Calculated properties

formula  symmetry  theory  remark  enthalpy of mixing ΔH_mix from the P21/c end members ZrO₂ and WO₂ [meV/atom]
ZrWO4  Pc  DFT-r2SCAN  doubtful: the cell and its end members may not have kept one structure  70.10